Ta4Zr5C5N4(01-18) [R-3m]
functional: r²SCAN
work function: 3.6 eV

Hf-Zr-Ni compound HfZr2Ni2 [Pnnm], (110)-oriented surface, NM calculation
functional: r²SCAN
work function: 3.4 eV

ThFe4P2 [P42/mnm], (100) surface
functional: r²SCAN
work function: 4.3 eV

Nb3Al2C2 [P63/mmc], (0001) surface
functional: r²SCAN
work function: 4.2 eV

calcium tantalum carbide CaTa8C8 [Cmmm], (010)-oriented surface
functional: r²SCAN
work function: 2.6 eV

Nb-Ni-Al compound Nb3Ni6Al2 [Im-3m], (210)-oriented surface, NM calculation
functional: r²SCAN
work function: 4.3 eV

Hf-Ti-Cu compound HfTiCu [P63/mmc], (10-12)-oriented surface
functional: r²SCAN
work function: 3.9 eV

lutetium tantalum carbide LuTa2C3 [C2/m], (131)-oriented surface
functional: r²SCAN
work function: 3.4 eV